monoclinic Sc5AsSe5 [C2/m]; HSE12s; calculated band gap 0.00 eV
magnesium lanthanum iridium germanide (MgLaIrGe2), slab model of the (100) surface, ca. 12 Å thick; hybrid DFT (HSE06); calculated band gap 0.00 eV
trigonal Ti-Nb-Ru compound TiNb2Ru3 (10-10) [P-3m1], 7.6 Å thick layer; hybrid DFT (HSE06); calculated band gap 0.00 eV
Bi2O2Se [C2/c], (001) surface, 5.7 Å film; DFT (LDA); calculated band gap 1.58 eV
tetragonal Cr-Pt compound CrPt5 [P4/mmm]; r2SCAN+rVV10; calculated band gap 0.00 eV
hexagonal titanium niobium carbide (TiNb2C) [P63/mmc], (10-10)-oriented surface, 13.3 Å thick layer; HISS; calculated band gap 0.00 eV
Ba2AgIn2 [C2/m], (010) surface, 5.2 Å film; hybrid DFT (HSE06); calculated band gap 0.00 eV
hexagonal Hf-Rh-Co-Al compound Hf3RhCo2Al3 (10-10) [P-62m], 5.9 Å thick layer; DFT (LDA); calculated band gap 0.00 eV
trigonal Co-Pt-Cu compound CoPtCu4 (11-20) [P-3m1], 7.8 Å thick layer; DFT (r2SCAN); calculated band gap 0.00 eV
orthorhombic GeSbTe [Pnna], isolated sheet, 2-layer slab; HISS; calculated band gap 1.83 eV
monoclinic K2Cd2STe2 [C2/m]; DFT (r2SCAN); calculated band gap 2.03 eV
SrPd2Si2 [I4/mmm], (100) surface, 6.4 Å film; AM05; calculated band gap 0.00 eV
orthorhombic scandium aluminum indium nitride (Sc4AlInN6) [Cmmm]; hybrid DFT (HSE06); calculated band gap 1.44 eV
La2TiZnAs2O2 [P-4m2]; HSEsol; calculated band gap 0.00 eV
rhombohedral B4P2AsSb (11-20) [R3m], 8.4 Å thick layer; hybrid DFT (HSE06); calculated band gap 0.90 eV
Pd4Au3Sn [I4/mmm], (100) surface, 8.4 Å film; DFT (r2SCAN); calculated band gap 0.00 eV
monoclinic Hf3TaS2TeSe5 [Pm]; HSE06+D3(BJ); calculated band gap 0.00 eV
trigonal barium lanthanum selenide (BaLa2Se3) [P-3m1], (10-10)-oriented surface, 7.5 Å thick layer; hybrid DFT (HSE06); calculated band gap 0.00 eV
trigonal Ru-Rh compound Ru4Rh [P-3m1]; HISS; calculated band gap 0.00 eV
ScZrIn [P63/mmc], (10-10) surface, 13.0 Å film; hybrid DFT (HSE06); calculated band gap 0.00 eV
YAu4Ag2 [I4/mmm]; r2SCAN-L; calculated band gap 0.00 eV
triclinic Mg2Zn3S2O3 [P1]; r2SCAN+D3(BJ)-ATM; calculated band gap 2.28 eV
tetragonal zirconium tantalum nitride (ZrTa2N) [P4/nmm], (100)-oriented surface, 6.6 Å thick layer; BEEF-vdW; calculated band gap 0.00 eV
CoAl12 [Im-3], (001) surface, 11.1 Å film; hybrid DFT (HSE06); calculated band gap 0.00 eV